compound  symmetry  case  functional  avg. surface energy γs [J m-2]  mean tensile surface stress τ (in-plane average) [N/m]
antiperovskite Fe3RhN  Pm-3m  (100) surface, ending in FeRh over Fe2N and, on the other side, ending in Fe2N over FeRh  r²SCAN  1.85  2.1
rock-salt lanthanum monotelluride (111)  Fm-3m, No. 225  top layer Te, then La and, on the other side, top layer La, then Te  r²SCAN+rVV10  1.20  0.3